Computed values

ZrO2 in the amorphous state, reaction Zr-O + H2 → Zr-H + H-O of one molecule with one Zr-O bond, at one 2.16 Å bond picked for a low product, with the attacked Zr bonded to 6 O, and the leaving O to 3 Zr at angles of 101° and 102° to the bond, in the product by r²SCAN+rVV10 (remark: a learned potential made the glass; other bonds change too; the attacked bond doesn't fully break) -> Zr···O separation of the attacked centre and the leaving atom 2.36 angstrom, interatomic distance from the attacked Zr center to the attacking H of the reacting molecule 2.03 angstrom, H–H separation between the attacking and transferring atoms of the molecule 2.28 angstrom, d(O_leaving–H_transferred) 0.97 angstrom
Zr2Al2O7 in the amorphous state, reaction Zr-O + H2O → Zr-OH + H-O of one molecule with one Zr-O bond, initial state with the molecule next to one 2.18 Å bond chosen for a low-lying saddle point, target Zr bound to 6 O, departing O bound to 3 Zr at 104° and 133° from the bond by r²SCAN+rVV10 (remark: a learned potential made the glass; other bonds change too) -> Zr···O separation of the attacked centre and the leaving atom 2.27 angstrom, Zr–O distance (attacked atom to the molecule's O) 2.82 angstrom, distance between the attacking molecule's oxygen and the transferring hydrogen 1.06 angstrom, d(O_leaving–H_transferred) 1.35 angstrom
ZrSiO4 in the amorphous state, reaction Zr-O + H2O → Zr-OH + H-O of one molecule with one Zr-O bond, in the product state for one representative 2.12 Å Zr–O bond, attacked Zr initially coordinated by 7 O, leaving O by 3 Zr at 109° and 132° to that bond by r²SCAN+rVV10 (remark: a learned potential made the glass; other bonds change too; the attacked bond doesn't fully break) -> Zr···O separation of the attacked centre and the leaving atom 2.12 angstrom, Zr–O distance (attacked atom to the molecule's O) 2.24 angstrom, distance between the attacking molecule's oxygen and the transferring hydrogen 3.11 angstrom, d(O_leaving–H_transferred) 0.98 angstrom